Computed values

scheelite-type NaO4I in No. 88 (+1% biaxial (001) strain at constant perpendicular cell length) was studied in DFT (PBEsol), where its avg. NN distance rNN equals 1.921 Å, its shortest Na–neighbor distance in the first coordination shell equals 2.556 Å and its maximum first-shell bond length around sodium equals 2.561 Å.

Within DFT (r2SCAN), Ti5VSn2O2 in Amm2 (at 9 GPa) is found to have a volume per atom of 14 A^3/atom.